Calculated properties

V<sub>4</sub>CoRu<sub>3</sub> (Im-3m)
functional: RPA@PBEsol
remark: doubtful: it includes the strain energy of another functional's geometry
E<sub>form</sub>: -0.24 eV per atom

H<sub>4</sub>MnO<sub>2</sub>Cl<sub>2</sub> (C2/m)
functional: r2SCAN+D3(BJ)
remark: not the ground state
E<sub>form</sub>: -1.29 eV per atom
experiment: formation enthalpy = -261 kcal/mol (298 K)

Zr3S2TeSe3 (P1)
functional: r2SCAN+D3(BJ)
E<sub>form</sub>: -1.58 eV per atom

Pt<sub>5</sub>Cu<sub>2</sub>Ga (Pbam)
functional: r2SCAN
E<sub>form</sub>: -0.32 eV per atom

Fe<sub>4</sub>Pt<sub>4</sub>Ni (I4/mmm)
functional: LDA
remark: doubtful: it includes the strain energy of another functional's geometry
E<sub>form</sub>: -0.08 eV per atom

ordered Mo<sub>0.5</sub>W<sub>1.5</sub>O<sub>3</sub> (R3)
functional: HSE06
remark: doubtful: it includes the strain energy of another functional's geometry
E<sub>form</sub>: -1.55 eV per atom

Sc<sub>7</sub>Ga<sub>5</sub>Ge<sub>6</sub>O<sub>30</sub> (P1)
functional: OFR2
remark: doubtful: it includes the strain energy of another functional's geometry
E<sub>form</sub>: -2.46 eV per atom

LaY4Au5 (P4/mmm)
functional: PET-OMat-S (machine-learned potential)
E<sub>form</sub>: -0.87 eV per atom